{"formula": "W–N bond breaking by acid (H3O⁺) hydrolysis at an oxidized tungsten nitride surface in water (cluster model: WO2(OH)-NHWO2OH)", "case": "1 M etchant, +3 explicit H2O, hydrolytic cleavage", "xc": "ωB97M-V/SMD//B3LYP-D4", "remark": "this method missed its lab check; the metal has fewer neighbors than in many solids, so may react far more easily than its film; the metal may hold too few waters; ωB97M-V's barriers on metals are below measured ones; forms with a further bridge, which can be much lower, were left out", "ΔG‡(25 °C, largest rise from reactants or any earlier minimum) [kJ/mol]": 43.1, "common logarithm of the transition-state theory (TST) rate per bond per second in 1 molar etchant at 25 °C": 5.2}
{"formula": "aqueous cleavage of the Si-P bond of SiF3-PH2 (a cluster model of phosphorus-doped silicon) by HF", "case": "3 additional explicit H₂O, etchant at 1 mol L⁻¹, associative reaction path", "xc": "PBE0-D3(BJ)/SMD//B3LYP-D4", "remark": "this method missed its lab check", "ΔG‡(25 °C, largest rise from reactants or any earlier minimum) [kJ/mol]": 38.0, "common logarithm of the transition-state theory (TST) rate per bond per second in 1 molar etchant at 25 °C": 6.1}
{"formula": "oxidation of the Ge–Si bond in the SiGe cluster model Ge(OH)F2-SiH3 by HO2⁻ in water", "case": "extra explicit H2O: 3, etchant: 1 mol/L, reaction type: multistep oxidation", "xc": "LC-ωPBE-D3(BJ)/SMD//B3LYP-D4", "remark": "this method missed its lab check; ωB97M-V's barriers for Ge and SiGe are far above those from measured etch rates", "largest free energy barrier at 25 °C measured from the reactants or any preceding on- or off-pathway minimum [kJ/mol]": 98.3, "common logarithm of the transition-state theory (TST) rate per bond per second in 1 molar etchant at 25 °C": -4.4}
{"formula": "the aqueous cleavage of the Si-O bond of Si(OSiH3)(OH)F-OSiH3 (a cluster model of SiO2) by H2F3⁻", "case": "3 further explicit waters, etchant at 1 mol/L, associative path", "xc": "PBE0-D3(BJ)/SMD//B3LYP-D4", "remark": "this method missed its lab check", "ΔG‡(25 °C, largest rise from reactants or any earlier minimum) [kJ/mol]": 44.9, "common logarithm of the transition-state theory (TST) rate per bond per second in 1 molar etchant at 25 °C": 4.9}